Compound & System & Method & Remark & Quadrupole coupling C_Q of ⁷¹Ga [MHz] & Field-gradient asymmetry η \\
\hline
low-density non-crystalline InGaZnO$_{4}$ (mass density 5.53 g/cm³) & Ga atom (neighbours O at 1.82, 1.83 and 1.87 Å; H at 1.64 Å; nearest metal Ga at 3.11 Å; 1.64 Å from the defect) at an O vacancy holding two H (charge 0; as two H on metals; the missing O was bonded to 3 In and 1 Ga; nearest metals Ga at 1.9 Å, In at 2.3 Å, In at 2.4 Å, In at 2.8 Å and In at 3.6 Å) & r2SCAN & such values missed their lab check; a learned potential made the glass; includes a lasting rearrangement of the glass & -13.1 & 0.16 \\